DFT results

r²SCAN gives a Mo_V center (site 2 of 2) in Pt3Ir3V2 in P-6m2 (1 out of 6) a unit-cell edge length a of 5.500 angstrom, a c-axis lattice parameter of 4.378 angstrom, an avg. dopant–NN distance (12 neighbors) of 2.732 angstrom and a change in average atomic volume of 0.790 %.
r²SCAN gives an In_Mg center (14-fold site) in CuAuRh2Mg4 in R-3m (1 out of 16) a density of electronic states g(E) within roughly 0.4 eV on either side of the Fermi level of 0.369 states/eV per atom.
r²SCAN gives the (001) face of InSc3Mg in Cmcm (t_film = 9.3 Å) a calculated band gap of 0.0 eV.
HSE predicts that the (101) face of ordered CoGa0.8Al0.2 in P4/mmm (t_film = 5.6 Å) has a density of electronic states g(E) within roughly 0.2 eV on either side of the Fermi level of 0.228 states/eV per atom, an electron spin polarization in an energy window around E_F of 1.57 % and a largest atomic spin magnetic moment of 1.820 μ_B.
HISS predicts that an Au_Pd center (site 1 of 2) in D024 Pd3Ti in P63/mmc (1 out of 36) has a density of electronic states g(E) within roughly 0.4 eV on either side of the Fermi level of 0.285 states/eV per atom.
PET-OMat-S (machine-learned potential) predicts that an In_Ge center (site 3 of 10) in Ge10Si5C in Pm (1 out of 20) has a substitutional energy of 0.8 eV.
r²SCAN predicts that the (010) face of Au2BaGeTe4 in I222 (t_film = 7.9 Å) has an ionization potential of 5.6 eV.
GGA-PBEsol predicts that an In_Mo center in D019 Ir3Mo (1 out of 6) has a density of electronic states g(E) within roughly 0.4 eV on either side of the Fermi level of 0.513 states/eV per atom.
GGA-PBEsol predicts that ordered MgGeP0.5As1.5 in C2 has a Debye temperature from elastic constants of 299.1 K.
r²SCAN predicts that a Ca_Ag center in AlAgS2 in P3m1 (with 25% calcium) has a R(589 nm) of 15.29 %, a real part of the complex refractive index at 589 nm of 2.274, an optical constant k at λ = 589 nm of 0.132, a real part of the complex refractive index at 193 nm of 2.461 and an optical constant k at λ = 193 nm of 1.865.
HSE predicts that Al3InPAsSb2 in Amm2 has a formation energy per atom of -0.4 eV atom⁻¹.
GGA-PBEsol gives a Pb_Ga center in GaAgFr2F6 in Fm-3m (1 out of 4) (remark: doubtful: the moment doesn't fit the electron count, so bands are partly filled on this k-mesh) a total magnetic moment per cell of 0.738 μ_B and a largest atomic spin magnetic moment of 0.108 μ_B.